Calculated properties

formula, case, method, remark, d_min of the O atom (bond to Ti) [Å], Bader charge of the O atom [e]
TiN(001)/m-HfO2(010)/TiN(001) stack with 7.5 excess O nm⁻² and an interstitial O, "at interface 2, within the outer electrode plane, coverage 9.4×10¹³ cm⁻²", r²SCAN, one site in one model; the defect moves or rebonds away from this site, 1.98, -1.29
O on N's site in a stack of monoclinic ZrO2(010) between TiN(001) electrodes with 5.5 more O per nm², "electrode termination layer at interface 1, number of Ti neighbours = 5, sheet density 9.2×10¹³/cm²", r²SCAN, one site in one model, 2.07, -1.36
O_C in the Ti3AlC(001)–m-HfO2(001)–Ti3AlC(001) capacitor stack, "2.1 Å deep in the electrode from interface 1, site with 6 Ti nearest neighbours, areal density 7.5×10¹³ cm⁻²", r²SCAN, one site in one model, 2.02, -1.53